Calculated properties

We ran DFT (PBEsol) on MgZr3 (I4/mmm) (-1.5% biaxial strain in the (001) plane) and found that its computed band gap is 0.00 eV.
When AgCdHgGaTe4 (I-4, no. 82) is calculated with DFT-LDA (remark: doubtful: the gap is so narrow that the bands may be crossed or inverted), the computed band gap is 0.13 eV.